DFT results

## triclinic ReMnS4 in P-1, triclinic, -2.25% uniaxial deformation along [001]
PBE+D3(BJ) results
energy difference ΔE with respect to the unstrained lattice: 6.143 meV/atom
uniaxial stress σ (positive in tension): -5.049 GPa

## InGa3As4 in P-43m, +1.2% biaxial strain in the (001) plane
PET-OMAD-S+D3(BJ) (machine-learned potential) results
V/N: 24 Å³/atom